Calculated properties

Calculations on Ca2MgTeSe2 (Immm) with r2SCAN+rVV10 yield a ΔE_f of -1.9 eV/atom.

Calculations on Ni9Zn2SbN3 (P4/mmm) with r2SCAN meta-GGA yield a ΔE_f of -0.1 eV/atom.

Calculations on Cs4TaAsS3 (P-1) with HSE06+D3 yield a ΔE_f of -1.2 eV/atom.

With r2SCAN meta-GGA, we obtain for Fe4AlSi3 (R3) a ΔE_f of -0.3 eV/atom.